{"formula": "Mo2Co3Pt4", "sg": "C2/m", "xc": "PET-OMat-S (machine-learned potential)", "polycrystalline shear modulus in the Voigt-Reuss-Hill approximation [GPa]": 105.5, "Hill Young's modulus EH [GPa]": 274.6, "max. Γ phonon freq. (computed cell) [cm^-1]": 227.4, "Hill-averaged Poisson ratio": 0.302, "vL (polycrystal) [km s⁻¹]": 4.936, "polycrystalline transverse sound velocity [km s⁻¹]": 2.631}